| compound | symmetry | theory | remark | result |
|---|---|---|---|---|
| Fm-3m CaO(100) on I41/a CaZnF4(001) | - | r²SCAN+rVV10 with HSE06 band edges | - | E_v(CaO) - E_v(CaZnF4) 4.24 eV; E_c(CaO) - E_c(CaZnF4) 1.72 eV |
| orthorhombic MnNi2 | #71 | r²SCAN | - | rigidity modulus 82 GPa; Young modulus 211 GPa |
| cubic CGaNb3 | #221 | r²SCAN | - | ε_misfit on AlN(0001) (best match with symmetry retained) 2.6 %; minimum coincidence cell area A_min on AlN(0001) for misfit up to 2% 226 Å²; epitaxial strain on AlN(0001) (best simple symmetry-preserving lattice match) 2.6 %; epitaxial strain on AlN(0001) (best simple match) 2.6 % |
| alumina with a HfPt overlayer | - | r²SCAN | a learned potential made the glass | metal work function after separation from the dielectric 3.69 eV; work of adhesion W_ad for rigid separation 3.29 J m-2 |
| CuZn(110)/rhombohedral perovskite-structured lanthanum aluminate (10−14) interface | - | r²SCAN+rVV10 | this method failed a lab check: a work of adhesion's change between two substrates | interface separation energy 0.870 J m-2; W_adh (upper limit 2 × metal surface energy) 0.866 J m-2; contact angle (CA) 118 deg |
| hexagonal carbon(0001) on top of rhombohedral aluminum fluoride (0001) | - | r²SCAN+rVV10 | this method failed a lab check: work of separation | work of separation per unit area 0.174 J m-2 |
| Ir(111) on In2O3(110) (bixbyite structure) | - | r²SCAN+rVV10 | this method failed a lab check: a work of adhesion's change between two substrates | interface separation energy 1.75 J m-2; W_adh (upper limit 2 × metal surface energy) 1.75 J m-2; contact angle (CA) 113 deg |
| cubic vanadium nitride (100) on top of hexagonal boron nitride (0001) | - | r²SCAN+rVV10 | this method failed a lab check: work of separation | work of separation per unit area 0.459 J m-2 |
| tetragonal Zr3Te(110)/cubic lutetium oxide (110) | - | r²SCAN+rVV10 with HSE06 band edges | this method failed a lab check: a barrier's change between two metals on one substrate | φ_Bn 1.16 eV; φ_Bp 4.56 eV |
| rhombohedral zinc metastannate (11-20) covered by cubic aluminum phosphide (110) | - | r²SCAN+rVV10 with HSE06 band edges | - | E_v(AlP) - E_v(ZnSnO3) 1.64 eV; E_c(AlP) - E_c(ZnSnO3) 0.756 eV |
| tetragonal barium calcium tungstate (112) covered by rhombohedral barium titanate (11-20) | - | r²SCAN+rVV10 with HSE06 band edges | - | E_v(BaTiO3) - E_v(Ba2CaWO6) 0.264 eV; E_c(BaTiO3) - E_c(Ba2CaWO6) -0.315 eV |
| cubic trimolybdenum silicide (110) on top of cubic sodium selenide (110) | - | r²SCAN+rVV10 | this method failed a lab check: work of separation | work of separation per unit area 1.68 J m-2 |
| orthorhombic nickel germanide (101)/orthorhombic Sr2PdO3(001) | - | r²SCAN+rVV10 with HSE06 band edges | this method failed a lab check: a barrier's change between two metals on one substrate | φ_Bn 0.407 eV; φ_Bp 1.62 eV |
| indium arsenide–Al0.875In0.125Sb heterointerface (substrate: InAs(001)) | - | HSE06+SOC | - | E_c(Al0.875In0.125Sb) - E_c(InAs) 1.36 eV; E_v(InAs) - E_v(Al0.875In0.125Sb) -0.340 eV; theoretical energy gap of InAs 0.300 eV; theoretical energy gap of Al0.875In0.125Sb 1.32 eV |
| calcium stannate–potassium niobate heterointerface (substrate: CaSnO3(001)) | - | a dielectric-dependent hybrid+SOC | - | E_v(CaSnO3) - E_v(KNbO3) -0.772 eV; theoretical energy gap of CaSnO3 4.99 eV; theoretical energy gap of KNbO3 2.94 eV |
| Ag on Ga2AsSb(001) | - | r²SCAN with HSE06 band edges | this method failed a lab check: a barrier's change between two contacts on one III–V crystal; this method failed a lab check: a barrier's change between two nitrides or other such compounds on Si or Ge | φ_Bn 0.241 eV; φ_Bp 0.171 eV |
| F-43m ZnS(111)B on Fm-3m CaF2(111), fit 4 | - | r²SCAN+rVV10 | - | work of separation per unit area 0.633 J m-2; shortest interfacial contact distance 1.92 Å; interface dipole Δ -0.164 eV |
| marcasite-type copper diselenide (101)/tetragonal CdZnTe2(001) [zincblende (100)] | - | r²SCAN+rVV10 with HSE06 band edges | this method failed a lab check: a barrier's change between two metals on one substrate | φ_Bn 1.47 eV; φ_Bp 0.0632 eV |
| cubic calcium oxide (100) on top of orthorhombic CsCuO(100) | - | r²SCAN+rVV10 | - | work of separation per unit area 0.542 J m-2; shortest interfacial contact distance 2.45 Å; interface dipole Δ 0.498 eV |
| P6/mmm YCo5(0001) on Fm-3m Al(111) | - | r²SCAN+rVV10 | - | work of separation per unit area 4.77 J m-2; shortest interfacial contact distance 2.45 Å; work function difference (YCo5 minus Al) 0.448 eV |
| fcc silver(111)/hexagonal lithium phosphide (10-10), coincidence cell 4 | - | r²SCAN+rVV10 with HSE06 band edges | this method failed a lab check: a barrier's change between two metals on one substrate | φ_Bn 0.183 eV; φ_Bp 1.10 eV |
| P3221 SiO2(10-10) on R-3m NaN3(01-12) | - | r²SCAN+rVV10 | - | shortest interfacial contact distance 1.75 Å |
| FeB-type zirconium monogermanide (110) on top of fcc rhodium(100) | - | r²SCAN+rVV10 | - | work of separation per unit area 4.30 J m-2; shortest interfacial contact distance 2.41 Å; work function difference (ZrGe minus Rh) -1.50 eV |
| orthorhombic AuSn4(001) on top of orthorhombic BaAu2P4(011) | - | r²SCAN+rVV10 | - | shortest interfacial contact distance 2.56 Å; interface dipole Δ -0.517 eV |